According to scalar-relativistic Hartree-Fock, an isolated Sc⁰–Cu⁰ atom pair (collision: head-on, energy: CM frame, electronic state: lowest found) (remark: not checked against measurements) has a distance of closest approach (at 1 eV) of 2.176 Å, a distance of closest approach (at 3 eV) of 1.889 Å, a distance of closest approach (at 10 eV) of 1.512 Å, a distance of closest approach (at 30 eV) of 1.215 Å, a distance of closest approach (at 100 eV) of 0.937 Å and a distance of closest approach (at 300 eV) of 0.709 Å. According to scalar-relativistic PBE0, an isolated Mn⁰–Pb⁰ atom pair (collision: head-on, energy: CM frame, electronic state: lowest found) (remark: not checked against measurements; lacks spin-orbit coupling, which matters here) has a distance of closest approach (at 1 eV) of 2.060 Å, a distance of closest approach (at 3 eV) of 1.931 Å, a distance of closest approach (at 10 eV) of 1.708 Å, a distance of closest approach (at 30 eV) of 1.456 Å and a distance of closest approach (at 100 eV) of 1.159 Å. At the scalar-relativistic LDA level, an isolated Cu⁰–I⁰ atom pair (collision: head-on, energy: CM frame, electronic state: lowest found) (remark: not checked against measurements) shows a distance of closest approach (at 1 eV) of 1.737 Å, a distance of closest approach (at 3 eV) of 1.673 Å, a distance of closest approach (at 10 eV) of 1.530 Å, a distance of closest approach (at 30 eV) of 1.335 Å, a distance of closest approach (at 100 eV) of 1.089 Å and a distance of closest approach (at 300 eV) of 0.871 Å. At the scalar-relativistic ωB97M-V level, an isolated Se⁰–Hg⁰ atom pair (collision: head-on, energy: CM frame, electronic state: lowest found) (remark: not checked against measurements) shows a distance of closest approach (at 1 eV) of 2.027 Å, a distance of closest approach (at 3 eV) of 1.885 Å, a distance of closest approach (at 10 eV) of 1.673 Å, a distance of closest approach (at 30 eV) of 1.443 Å, a distance of closest approach (at 100 eV) of 1.176 Å and a distance of closest approach (at 300 eV) of 0.941 Å. According to scalar-relativistic r2SCAN, an isolated Al⁰–Cr⁰ atom pair (collision: head-on, energy: CM frame, electronic state: lowest found) (remark: not checked against measurements) has a distance of closest approach (at 1 eV) of 1.892 Å, a distance of closest approach (at 3 eV) of 1.723 Å, a distance of closest approach (at 10 eV) of 1.436 Å, a distance of closest approach (at 30 eV) of 1.168 Å, a distance of closest approach (at 100 eV) of 0.908 Å and a distance of closest approach (at 300 eV) of 0.656 Å. According to scalar-relativistic LDA, an isolated H⁰–Cd⁰ atom pair (collision: head-on, energy: CM frame, electronic state: lowest found) (remark: not checked against measurements) has a distance of closest approach (at 1 eV) of 1.268 Å, a distance of closest approach (at 3 eV) of 1.149 Å, a distance of closest approach (at 10 eV) of 0.949 Å, a distance of closest approach (at 30 eV) of 0.735 Å, a distance of closest approach (at 100 eV) of 0.517 Å and a distance of closest approach (at 300 eV) of 0.350 Å. According to scalar-relativistic PBE0, an isolated Kr⁰–Sb⁰ atom pair (collision: head-on, energy: CM frame, electronic state: lowest found) (remark: not checked against measurements) has a distance of closest approach (at 1 eV) of 2.753 Å, a distance of closest approach (at 3 eV) of 2.254 Å, a distance of closest approach (at 10 eV) of 1.857 Å, a distance of closest approach (at 30 eV) of 1.545 Å, a distance of closest approach (at 100 eV) of 1.212 Å and a distance of closest approach (at 300 eV) of 0.936 Å. According to scalar-relativistic r2SCAN, an isolated V⁰–Br⁰ atom pair (collision: head-on, energy: CM frame, electronic state: lowest found) (remark: not checked against measurements) has a distance of closest approach (at 300 eV) of 0.795 Å, a distance of closest approach (at 1000 eV) of 0.550 Å and a distance of closest approach (at 3000 eV) of 0.3841 Å. According to scalar-relativistic LDA, an isolated Fe⁰–Ru⁰ atom pair (collision: head-on, energy: CM frame, electronic state: lowest found) (remark: not checked against measurements) has a distance of closest approach (at 1000 eV) of 0.598 Å and a distance of closest approach (at 3000 eV) of 0.4206 Å. According to scalar-relativistic LDA, an isolated pair of neutral Cr and Fe atoms (lowest electronic state found, head-on collision, by centre-of-mass energy) (remark: not checked against measurements) has a distance of closest approach (at 1000 eV) of 0.509 Å and a distance of closest approach (at 3000 eV) of 0.3494 Å. According to scalar-relativistic MP2, an isolated O⁰–Mn⁰ atom pair (collision: head-on, energy: CM frame, electronic state: lowest found) (remark: not checked against measurements) has a distance of closest approach (at 1000 eV) of 0.3721 Å and a distance of closest approach (at 3000 eV) of 0.2309 Å. At the scalar-relativistic CCSD(T) level, an isolated Si⁰–Br⁰ atom pair (collision: head-on, energy: CM frame, electronic state: lowest found) (remark: not checked against measurements) shows a distance of closest approach (at 1000 eV) of 0.502 Å and a distance of closest approach (at 3000 eV) of 0.3285 Å. According to scalar-relativistic CCSD(T), an isolated pair of neutral K and Os atoms (lowest electronic state found, head-on collision, by centre-of-mass energy) (remark: not checked against measurements; lacks spin-orbit coupling, which matters here) has a distance of closest approach (at 1 eV) of 2.085 Å, a distance of closest approach (at 3 eV) of 1.874 Å, a distance of closest approach (at 10 eV) of 1.596 Å, a distance of closest approach (at 30 eV) of 1.353 Å and a distance of closest approach (at 100 eV) of 1.076 Å. According to scalar-relativistic LDA, an isolated pair of neutral Fe and Pd atoms (lowest electronic state found, head-on collision, by centre-of-mass energy) (remark: not checked against measurements) has a distance of closest approach (at 1 eV) of 1.654 Å, a distance of closest approach (at 3 eV) of 1.591 Å, a distance of closest approach (at 10 eV) of 1.452 Å, a distance of closest approach (at 30 eV) of 1.262 Å, a distance of closest approach (at 100 eV) of 1.023 Å and a distance of closest approach (at 300 eV) of 0.808 Å. At the scalar-relativistic PBE0 level, an isolated pair of neutral S and Mn atoms (lowest electronic state found, head-on collision, by centre-of-mass energy) (remark: not checked against measurements) shows a distance of closest approach (at 1000 eV) of 0.4655 Å and a distance of closest approach (at 3000 eV) of 0.3082 Å. At the scalar-relativistic LDA level, a free pair of neutral antimony atoms (collision: head-on, energy: CM frame, electronic state: lowest found) (remark: not checked against measurements) shows a distance of closest approach (at 1000 eV) of 0.734 Å and a distance of closest approach (at 3000 eV) of 0.530 Å. According to scalar-relativistic CCSD(T), an isolated Be⁰–Ca⁰ atom pair (collision: head-on, energy: CM frame, electronic state: lowest found) (remark: not checked against measurements) has a distance of closest approach (at 30 eV) of 0.993 Å, a distance of closest approach (at 100 eV) of 0.706 Å, a distance of closest approach (at 300 eV) of 0.4611 Å, a distance of closest approach (at 1000 eV) of 0.2797 Å and a distance of closest approach (at 3000 eV) of 0.1559 Å. According to scalar-relativistic r2SCAN, a free pair of neutral barium atoms (collision: head-on, energy: CM frame, electronic state: lowest found) (remark: not checked against measurements) has a distance of closest approach (at 1000 eV) of 0.753 Å and a distance of closest approach (at 3000 eV) of 0.539 Å. At the scalar-relativistic r2SCAN level, an isolated Be⁰–Rb⁰ atom pair (collision: head-on, energy: CM frame, electronic state: lowest found) (remark: not checked against measurements) shows a distance of closest approach (at 1000 eV) of 0.3394 Å and a distance of closest approach (at 3000 eV) of 0.1983 Å. At the scalar-relativistic CCSD(T) level, an isolated Ca⁰–Ru⁰ atom pair (collision: head-on, energy: CM frame, electronic state: lowest found) (remark: not checked against measurements) shows a distance of closest approach (at 1000 eV) of 0.578 Å and a distance of closest approach (at 3000 eV) of 0.3955 Å. According to scalar-relativistic PBE0, an isolated pair of neutral N and Ag atoms (lowest electronic state found, head-on collision, by centre-of-mass energy) (remark: not checked against measurements) has a distance of closest approach (at 1000 eV) of 0.4355 Å and a distance of closest approach (at 3000 eV) of 0.2812 Å. According to scalar-relativistic LDA, an isolated Sr⁰–Hg⁰ atom pair (collision: head-on, energy: CM frame, electronic state: lowest found) (remark: not checked against measurements) has a distance of closest approach (at 1000 eV) of 0.723 Å and a distance of closest approach (at 3000 eV) of 0.526 Å. According to scalar-relativistic Hartree-Fock, an isolated pair of neutral Al and V atoms (lowest electronic state found, head-on collision, by centre-of-mass energy) (remark: not checked against measurements) has a distance of closest approach (at 1 eV) of 2.173 Å, a distance of closest approach (at 3 eV) of 1.876 Å, a distance of closest approach (at 10 eV) of 1.519 Å, a distance of closest approach (at 30 eV) of 1.211 Å, a distance of closest approach (at 100 eV) of 0.919 Å and a distance of closest approach (at 300 eV) of 0.657 Å. At the scalar-relativistic ωB97M-V level, an isolated Mo⁰–Lu⁰ atom pair (collision: head-on, energy: CM frame, electronic state: lowest found) (remark: not checked against measurements) shows a distance of closest approach (at 1 eV) of 1.910 Å, a distance of closest approach (at 3 eV) of 1.794 Å, a distance of closest approach (at 10 eV) of 1.604 Å, a distance of closest approach (at 30 eV) of 1.397 Å, a distance of closest approach (at 100 eV) of 1.150 Å and a distance of closest approach (at 300 eV) of 0.929 Å. At the scalar-relativistic r2SCAN level, an isolated H⁰–Pt⁰ atom pair (collision: head-on, energy: CM frame, electronic state: lowest found) (remark: not checked against measurements) shows a distance of closest approach (at 300 eV) of 0.3744 Å, a distance of closest approach (at 1000 eV) of 0.2251 Å and a distance of closest approach (at 3000 eV) of 0.1313 Å. According to scalar-relativistic CCSD(T), an isolated Ne⁰–W⁰ atom pair (collision: head-on, energy: CM frame, electronic state: lowest found) (remark: not checked against measurements; lacks spin-orbit coupling, which matters here) has a distance of closest approach (at 1 eV) of 2.113 Å, a distance of closest approach (at 3 eV) of 1.740 Å, a distance of closest approach (at 10 eV) of 1.468 Å, a distance of closest approach (at 30 eV) of 1.222 Å, a distance of closest approach (at 100 eV) of 0.941 Å and a distance of closest approach (at 300 eV) of 0.717 Å. At the scalar-relativistic PBE0 level, an isolated N⁰–As⁰ atom pair (collision: head-on, energy: CM frame, electronic state: lowest found) (remark: not checked against measurements) shows a distance of closest approach (at 1 eV) of 1.277 Å, a distance of closest approach (at 3 eV) of 1.240 Å, a distance of closest approach (at 10 eV) of 1.149 Å, a distance of closest approach (at 30 eV) of 1.010 Å, a distance of closest approach (at 100 eV) of 0.799 Å and a distance of closest approach (at 300 eV) of 0.580 Å. According to scalar-relativistic r2SCAN, an isolated Ag⁰–Pb⁰ atom pair (collision: head-on, energy: CM frame, electronic state: lowest found) (remark: not checked against measurements; lacks spin-orbit coupling, which matters here) has a distance of closest approach (at 1 eV) of 2.079 Å, a distance of closest approach (at 3 eV) of 1.971 Å, a distance of closest approach (at 10 eV) of 1.777 Å, a distance of closest approach (at 30 eV) of 1.549 Å and a distance of closest approach (at 100 eV) of 1.277 Å. At the scalar-relativistic MP2 level, an isolated He⁰–Tl⁰ atom pair (collision: head-on, energy: CM frame, electronic state: lowest found) (remark: not checked against measurements) shows a distance of closest approach (at 300 eV) of 0.4906 Å, a distance of closest approach (at 1000 eV) of 0.3106 Å and a distance of closest approach (at 3000 eV) of 0.1883 Å. According to scalar-relativistic LDA, an isolated I⁰–Tl⁰ atom pair (collision: head-on, energy: CM frame, electronic state: lowest found) (remark: not checked against measurements) has a distance of closest approach (at 300 eV) of 1.044 Å, a distance of closest approach (at 1000 eV) of 0.783 Å and a distance of closest approach (at 3000 eV) of 0.575 Å. At the scalar-relativistic MP2 level, an isolated Mg⁰–Cu⁰ atom pair (collision: head-on, energy: CM frame, electronic state: lowest found) (remark: not checked against measurements) shows a distance of closest approach (at 1000 eV) of 0.4403 Å and a distance of closest approach (at 3000 eV) of 0.291 Å. At the scalar-relativistic r2SCAN level, an isolated N⁰–S⁰ atom pair (collision: head-on, energy: CM frame, electronic state: lowest found) (remark: not checked against measurements) shows a distance of closest approach (at 1000 eV) of 0.3174 Å and a distance of closest approach (at 3000 eV) of 0.1874 Å.